* MgZn₃Si₂S₈ (space group R-3m): PBEsol (remark: doubtful) mean electronic relative permittivity 8.045, long-wavelength refractive index (mean over directions) 2.836
* rock-salt CaO (space group Fm-3m): r²SCAN+D3(BJ)-ATM mean electronic relative permittivity 3.528, long-wavelength refractive index (mean over directions) 1.878, birefringence (extraordinary less ordinary index) 0.000; vs measured: electronic permittivity 3.4 (from n squared), refractive index 1.837 (cubic, 293 K)
* FrCs₃At₄ (space group Im-3m): r2SCAN mean electronic relative permittivity 3.420, long-wavelength refractive index (mean over directions) 1.849, birefringence (extraordinary less ordinary index) 0.000
* ScAgS₂ (space group P-42₁m): PBEsol (remark: doubtful) mean electronic relative permittivity 11.00, mean lattice thermal conductivity at 300 K 2.257 W/(m K), lattice thermal conductivity across the c axis at 300 K 2.281 W/(m K), lattice thermal conductivity along the c axis at 300 K 2.207 W/(m K), mean lattice thermal conductivity at 300 K with a single isotope of each element 2.263 W/(m K), long-wavelength refractive index (mean over directions) 3.317
* SrCaHgF6 (space group Imm2): r²SCAN+D4 mean electronic relative permittivity 2.510, long-wavelength refractive index (mean over directions) 1.584
* FrRbKH₃ (space group C2/m): PBEsol mean electronic relative permittivity 3.261, long-wavelength refractive index (mean over directions) 1.806
* Fr₂Na₃Br₄Cl (space group C2/m): r2SCAN mean electronic relative permittivity 2.619, long-wavelength refractive index (mean over directions) 1.618
* Rb₂Ca₂SbBi (space group P4mm), at the lattice parameters of K₂Ca₂SbBi: AK13 mean electronic relative permittivity 5.044, long-wavelength refractive index (mean over directions) 2.246